First-principles data

HSE06-D3(BJ)//r2SCAN+rVV10 gives the etch step (*Si)(*SiF)2SiF + MeOH(g) → (*Si)(*SiF)2Si(OCH3) + HF(g) (MeOH replacing F) on Si(110), with one F on each top Si atom (1.25 nm² cell) (remark: not checked against measurements) an adsorption energy E_ads before reaction (negative = exothermic) of -0.45 eV, a reaction energy from separated reactants to separated products of 0.06 eV, an energy of the adsorbed products relative to the separated reactants of 0.17 eV and a desorption energy E_des of the volatile product of -0.11 eV. rev-vdW-DF2//r2SCAN+rVV10 predicts that the reaction O-H* + SiH(NMe2)3 → O-SiH(NMe2)2* + HNMe2 (first ligand exchange) on amorphous SiO₂ surface bearing 4.1 OH groups per nm² (periodic surface cell, 1.45 nm²) (remark: not checked against measurements; one patch of a glass that a learned potential made) has an E_ads before reaction (negative = bound) of -1.20 eV, a reaction energy from separated reactants to separated products of -0.92 eV, a reaction energy ΔE, separated reactants → separated products, at the most favorable site found of -1.33 eV, a reaction energy ΔE, separated reactants → adsorbed products (before desorption) of -1.13 eV and a desorption energy of the gas-phase product of 0.21 eV. HSE06-D3(BJ)//r2SCAN+rVV10 predicts that the reaction AsH3(g) → AsH2* + H* (dissociative adsorption) at neighbouring atoms of two dimers in one row (bare Ge and bare Ge) on clean (001) surface of germanium with 2×1 periodicity (periodic surface cell, 2.56 nm²) (remark: not checked against measurements) has an E_ads before reaction (negative = bound) of -0.97 eV and a reaction energy ΔE, separated reactants → product of -1.60 eV. r2SCAN+rVV10 predicts that the etch step *HfF3 + HF(g) → *HfF3-F + H (on 1 OH) (HF splitting its H-F bond; once the site has reacted with 3 HF) on m-HfO₂(001), clean surface (1.06 nm^2 surface supercell) (remark: not checked against measurements; the surface is metastable, as it has a lower form) has an E_ads before reaction (negative = bound) of -0.67 eV and a ΔE_rxn (separated reactants → product) of -1.44 eV. rev-vdW-DF2//r2SCAN+rVV10 gives the reaction Si2H6(g) + H* → SiH3* + SiH4(g) (exchange with a surface group; the molecule's Si atom gives one of its own H atoms to the leaving group, and takes the surface's) at a surface Si atom on H-covered Si(001)-(2×1) whose reaction site has one Ge atom directly underneath (periodic surface cell, 2.36 nm²) (remark: not checked against measurements) an E_ads before reaction (negative = bound) of -0.35 eV, a reaction energy from separated reactants to separated products of -0.32 eV, a reaction energy ΔE, separated reactants → adsorbed products (before desorption) of -0.46 eV and a desorption energy of the gas-phase product of 0.13 eV. ωB97M-V//r2SCAN+rVV10 predicts that the etch step Cl2(g) → Cl (on 1 Al) + Cl (on 1 O) (Cl2 breaking its Cl-Cl bond) on adsorbate-free α-Al₂O₃(0001) (1.37 nm^2 surface supercell) (remark: not checked against measurements) has an E_ads before reaction (negative = bound) of -0.37 eV and a ΔE_rxn (separated reactants → product) of -0.91 eV. RPBE//r2SCAN+rVV10 gives the reaction SiH4(g) → SiH3* + H* (dissociative adsorption) at the two atoms of one dimer (bare Si and bare Si) on clean Si(001)-2x1, one subsurface C just under the site (periodic surface cell, 2.36 nm²) (remark: not checked against measurements) an E_ads before reaction (negative = bound) of 0.11 eV and a reaction energy ΔE, separated reactants → product of -1.86 eV. rev-vdW-DF2//r2SCAN+rVV10 predicts that the etch step CF3I(g) → CF3 (on 1 O and 1 Ti) + I (on 1 Ti) (CF3I breaking its C-I bond) on bare (110) surface of rutile TiO₂ (1.15 nm^2 surface supercell) (remark: not checked against measurements; sensitive to the slab's thickness) has an E_ads before reaction (negative = bound) of -0.51 eV and a ΔE_rxn (separated reactants → product) of -1.69 eV. HSE06-D3(BJ)//r2SCAN+rVV10 predicts that the reaction MeOH → OMe* + H* (dissociative adsorption) on bare β-Si3N4(0001) (1.50 nm² cell) (remark: not checked against measurements) has an adsorption energy E_ads of the reactant (negative = exothermic) of -1.70 eV, a product energy relative to the isolated reactants of -3.44 eV and a reaction energy (from the separated reactants to the product, at the best site found) of -3.98 eV.